Relaxed structures from a DFT study of the reaction Cu(acac)2 → Cu(acac)* + acac* (dissociative adsorption) on bare Mo(110)

They can include metastable forms and reference structures, such as a clean host or a free molecule. Learned potentials proposed many of the starting structures, and made any amorphous part.

A slab (C10CuH14Mo64O4), relaxed in r2SCAN+rVV10 with the first 32 atoms held:
93
Lattice="10.8912 0 0 -3.6304 10.2683 0 0 0 25" pbc="T T F"
Mo 0.908 1.284 6
Mo 3.63 1.284 6
Mo 6.353 1.284 6
Mo 9.076 1.284 6
Mo 0 3.851 6
Mo 2.723 3.851 6
Mo 5.446 3.851 6
Mo 8.168 3.851 6
Mo -0.908 6.418 6
Mo 1.815 6.418 6
Mo 4.538 6.418 6
Mo 7.261 6.418 6
Mo -1.815 8.985 6
Mo 0.908 8.985 6
Mo 3.63 8.985 6
Mo 6.353 8.985 6
Mo 0 0 8.223
Mo 2.723 0 8.223
Mo 5.446 0 8.223
Mo 8.168 0 8.223
Mo -0.908 2.567 8.223
Mo 1.815 2.567 8.223
Mo 4.538 2.567 8.223
Mo 7.261 2.567 8.223
Mo -1.815 5.134 8.223
Mo 0.908 5.134 8.223
Mo 3.63 5.134 8.223
Mo 6.353 5.134 8.223
Mo -2.723 7.701 8.223
Mo 0 7.701 8.223
Mo 2.723 7.701 8.223
Mo 5.446 7.701 8.223
Mo 3.614 1.265 10.446
Mo 9.066 1.262 10.43
Mo 2.739 3.879 10.425
Mo 8.203 3.858 10.444
Mo 1.796 6.439 10.425
Mo 7.277 6.406 10.434
Mo 6.347 8.952 10.436
Mo 0.887 1.295 10.494
Mo 6.339 1.288 10.48
Mo 0.032 3.837 10.478
Mo 5.468 3.834 10.458
Mo -0.895 6.418 10.454
Mo 4.565 6.42 10.468
Mo -1.832 8.98 10.453
Mo 0.891 8.984 10.45
Mo 3.608 8.982 10.452
Mo 3.608 5.246 12.528
Mo -1.786 5.141 12.564
Mo 0.914 5.148 12.637
Mo 8.174 7.63 12.557
Mo 0.004 7.719 12.585
Mo 2.702 7.721 12.572
Mo 5.448 7.69 12.562
Mo -0.964 10.232 12.598
Mo 4.529 10.198 12.568
Mo 7.168 10.164 12.615
Mo 5.443 0.06 12.659
Mo 7.466 2.506 12.744
Mo 4.501 2.591 12.653
Mo 1.964 2.653 12.661
Mo 6.405 5.076 12.736
Mo 9.912 2.521 12.842
O 4.667 4.22 14.04
O 1.674 1.167 14.234
O 1.419 3.948 14.311
O 5.364 1.573 14.35
C 0.246 1.193 14.521
Cu 3.518 1.269 14.778
C 6.632 2.08 14.774
C 0.136 3.759 14.769
C 5.81 4.593 14.768
H 7.222 9.287 14.751
C 6.771 3.518 14.89
C -0.332 2.437 14.992
C 7.152 10.235 15.33
H -0.027 5.818 15.4
H 7.301 0.177 15.523
H 7.642 3.8 15.475
H 4.927 6.375 15.541
H 9.77 0.028 15.724
H 9.748 2.346 15.703
C -0.315 4.824 15.741
C 7.166 1.206 15.873
H -1.397 4.813 15.877
C 5.562 5.556 15.887
H -3.014 10.128 16.145
H 6.509 5.975 16.23
H 8.11 1.577 16.266
H 6.445 1.189 16.703
H 0.161 4.637 16.712
H 5.07 5.06 16.735

A slab (C10CuH14Mo64O4), relaxed in r2SCAN+rVV10 with the first 32 atoms held:
93
Lattice="10.8912 0 0 -3.6304 10.2683 0 0 0 25" pbc="T T F"
Mo 0.908 1.284 6
Mo 3.63 1.284 6
Mo 6.353 1.284 6
Mo 9.076 1.284 6
Mo 0 3.851 6
Mo 2.723 3.851 6
Mo 5.446 3.851 6
Mo 8.168 3.851 6
Mo -0.908 6.418 6
Mo 1.815 6.418 6
Mo 4.538 6.418 6
Mo 7.261 6.418 6
Mo -1.815 8.985 6
Mo 0.908 8.985 6
Mo 3.63 8.985 6
Mo 6.353 8.985 6
Mo 0 0 8.223
Mo 2.723 0 8.223
Mo 5.446 0 8.223
Mo 8.168 0 8.223
Mo -0.908 2.567 8.223
Mo 1.815 2.567 8.223
Mo 4.538 2.567 8.223
Mo 7.261 2.567 8.223
Mo -1.815 5.134 8.223
Mo 0.908 5.134 8.223
Mo 3.63 5.134 8.223
Mo 6.353 5.134 8.223
Mo -2.723 7.701 8.223
Mo 0 7.701 8.223
Mo 2.723 7.701 8.223
Mo 5.446 7.701 8.223
Mo 6.34 1.246 10.424
Mo 9.075 1.295 10.446
Mo 0.001 3.868 10.445
Mo -0.899 6.448 10.42
Mo 1.833 6.422 10.448
Mo 4.551 6.42 10.446
Mo -1.842 8.986 10.42
Mo 3.631 8.978 10.441
Mo 6.351 8.981 10.445
Mo 0.87 1.293 10.455
Mo 3.616 1.303 10.498
Mo 8.187 3.844 10.467
Mo 2.745 3.853 10.475
Mo 5.461 3.866 10.461
Mo 7.274 6.407 10.479
Mo 0.873 8.981 10.453
Mo 8.137 7.758 12.547
Mo 10.845 0.005 12.565
Mo 4.601 2.515 12.638
Mo 7.242 2.543 12.576
Mo 6.347 5.114 12.64
Mo 0.879 5.222 12.563
Mo 0.01 7.733 12.559
Mo 2.734 7.685 12.588
Mo 5.435 7.661 12.585
Mo 1.844 10.244 12.622
Mo 4.54 10.252 12.565
Mo 1.654 2.603 12.734
Mo 3.627 5.098 12.658
Mo -1.692 5.218 12.67
Mo -0.953 10.255 12.67
Mo -0.909 2.598 12.812
O 3.431 3.475 14.065
O 7.285 3.829 14.244
O 4.725 1.075 14.289
C 8.666 3.959 14.5
H -1.864 6.194 14.471
Cu 6.879 0.755 14.583
C 3.497 0.479 14.67
C 2.382 1.414 14.769
C 2.375 2.868 14.763
C 9.429 2.813 15.058
C 8.962 5.283 15.166
H 1.55 1.018 15.341
H -0.444 3.113 15.293
H 0.768 8.994 15.524
H 1.648 4.696 15.61
H -0.99 5.27 15.714
H 8.123 5.55 15.814
C 0.034 9.758 15.794
C 8.963 1.763 15.888
C 1.939 3.691 15.934
H 6.49 10.257 15.949
H -0.916 9.263 16.003
O 7.743 1.474 16.093
H 1.108 3.232 16.468
C 9.968 0.881 16.573
H 2.773 3.788 16.639
H 0.04 1.362 16.731
H 0.375 10.266 16.706
H 9.558 0.546 17.525

A slab (C10CuH14Mo64O4), relaxed in r2SCAN+rVV10 with the first 32 atoms held:
93
Lattice="10.8912 0 0 -3.6304 10.2683 0 0 0 25" pbc="T T F"
Mo 0.908 1.284 6
Mo 3.63 1.284 6
Mo 6.353 1.284 6
Mo 9.076 1.284 6
Mo 0 3.851 6
Mo 2.723 3.851 6
Mo 5.446 3.851 6
Mo 8.168 3.851 6
Mo -0.908 6.418 6
Mo 1.815 6.418 6
Mo 4.538 6.418 6
Mo 7.261 6.418 6
Mo -1.815 8.985 6
Mo 0.908 8.985 6
Mo 3.63 8.985 6
Mo 6.353 8.985 6
Mo 0 0 8.223
Mo 2.723 0 8.223
Mo 5.446 0 8.223
Mo 8.168 0 8.223
Mo -0.908 2.567 8.223
Mo 1.815 2.567 8.223
Mo 4.538 2.567 8.223
Mo 7.261 2.567 8.223
Mo -1.815 5.134 8.223
Mo 0.908 5.134 8.223
Mo 3.63 5.134 8.223
Mo 6.353 5.134 8.223
Mo -2.723 7.701 8.223
Mo 0 7.701 8.223
Mo 2.723 7.701 8.223
Mo 5.446 7.701 8.223
Mo 6.363 1.305 10.425
Mo 0.02 3.851 10.441
Mo 5.445 3.851 10.444
Mo 8.203 3.861 10.448
Mo -0.911 6.398 10.444
Mo -1.832 8.98 10.445
Mo 0.877 8.971 10.45
Mo 3.614 8.979 10.442
Mo 0.919 1.278 10.491
Mo 3.632 1.285 10.455
Mo 9.082 1.279 10.46
Mo 2.741 3.834 10.451
Mo 1.815 6.416 10.473
Mo 4.52 6.427 10.465
Mo 7.252 6.416 10.451
Mo 6.331 9.007 10.451
Mo 8.107 7.707 12.535
Mo 1.828 10.22 12.489
Mo 1.84 2.551 12.605
Mo 7.252 2.694 12.573
Mo -1.787 5.14 12.587
Mo 0.97 5.09 12.555
Mo 3.632 5.134 12.59
Mo 6.315 5.172 12.575
Mo -0.078 7.636 12.61
Mo 5.403 7.711 12.572
Mo 8.187 0.001 12.667
Mo 4.515 2.54 12.693
Mo -0.866 2.584 12.699
Mo 2.711 7.734 12.677
Mo 7.259 10.252 12.683
Mo -0.921 10.234 12.764
O 1.788 9.139 14.32
H 0.048 6.853 14.531
C 0.402 9.075 14.513
Cu 6.499 1.129 14.599
O 7.396 3.053 14.621
H -3.121 9.836 14.624
O 8.242 0.241 14.746
C 9.494 0.83 14.655
O 4.72 1.935 14.713
C 8.729 3.301 14.704
H 8.719 5.528 14.654
C 3.477 1.367 14.826
C 9.685 2.258 14.902
C -0.376 10.224 14.951
C 0.011 7.779 15.184
H 2.589 3.275 15.335
C 9.036 4.651 15.29
C 6.907 10.192 15.273
H -0.315 2.533 15.455
H -0.804 4.762 15.549
H -0.987 7.82 15.616
H 6.418 9.286 15.626
H -1.226 9.971 15.575
H 1.56 1.872 15.701
C 2.583 2.24 15.682
H 0.761 7.548 15.948
H 0.157 0.42 16.103
H 8.409 4.795 16.177
H 2.977 2.228 16.705

A slab (C10CuH14Mo64O4), relaxed in r2SCAN+rVV10 with the first 32 atoms held:
93
Lattice="10.8912 0 0 -3.6304 10.2683 0 0 0 25" pbc="T T F"
Mo 0.908 1.284 6
Mo 3.63 1.284 6
Mo 6.353 1.284 6
Mo 9.076 1.284 6
Mo 0 3.851 6
Mo 2.723 3.851 6
Mo 5.446 3.851 6
Mo 8.168 3.851 6
Mo -0.908 6.418 6
Mo 1.815 6.418 6
Mo 4.538 6.418 6
Mo 7.261 6.418 6
Mo -1.815 8.985 6
Mo 0.908 8.985 6
Mo 3.63 8.985 6
Mo 6.353 8.985 6
Mo 0 0 8.223
Mo 2.723 0 8.223
Mo 5.446 0 8.223
Mo 8.168 0 8.223
Mo -0.908 2.567 8.223
Mo 1.815 2.567 8.223
Mo 4.538 2.567 8.223
Mo 7.261 2.567 8.223
Mo -1.815 5.134 8.223
Mo 0.908 5.134 8.223
Mo 3.63 5.134 8.223
Mo 6.353 5.134 8.223
Mo -2.723 7.701 8.223
Mo 0 7.701 8.223
Mo 2.723 7.701 8.223
Mo 5.446 7.701 8.223
Mo 3.633 1.276 10.445
Mo 6.351 1.283 10.433
Mo 9.065 1.282 10.438
Mo 2.706 3.832 10.431
Mo -0.886 6.399 10.45
Mo 7.275 6.431 10.439
Mo -1.804 8.99 10.446
Mo 6.361 9.011 10.431
Mo 0.875 1.28 10.453
Mo -0.009 3.86 10.462
Mo 5.431 3.855 10.472
Mo 8.155 3.856 10.474
Mo 1.848 6.411 10.462
Mo 4.563 6.413 10.491
Mo 0.923 8.969 10.451
Mo 3.637 8.975 10.471
Mo -2.665 7.708 12.525
Mo 10.879 0.009 12.584
Mo 8.106 0.058 12.555
Mo 1.812 2.468 12.575
Mo 4.585 2.529 12.6
Mo 7.244 2.563 12.588
Mo 3.558 5.046 12.632
Mo 0.05 7.687 12.569
Mo 5.559 7.812 12.609
Mo -0.85 10.227 12.567
Mo 1.827 10.255 12.59
Mo 9.939 2.564 12.719
Mo 0.877 5.132 12.676
Mo 9.04 5.152 12.675
Mo 2.745 7.669 12.659
Mo 6.386 5.156 12.761
O 3.703 6.469 14.235
O 4.141 3.704 14.341
C 5.094 6.512 14.471
H 5.496 8.71 14.484
O 1.683 2.132 14.642
C -0.588 4.238 14.649
H 8.646 5.787 14.589
H -3.197 9.855 14.616
C 0.35 1.818 14.685
C 5.435 3.984 14.786
Cu 2.288 4.093 14.788
O 0.611 4.946 14.759
C -0.661 2.807 14.925
C 5.795 5.34 14.957
C 5.476 7.796 15.16
C 0.106 0.453 15.264
C -1.694 5.054 15.265
H 5.707 1.95 15.436
H 9.354 2.471 15.468
H 9.959 0.308 15.556
H 6.628 5.53 15.622
H 6.453 7.738 15.635
H 8.437 4.425 15.718
C 5.932 2.961 15.775
H 7.009 3.036 15.927
H 4.695 8.055 15.881
H -1.25 5.722 16.008
H 0.763 0.321 16.131
H 5.437 3.126 16.741
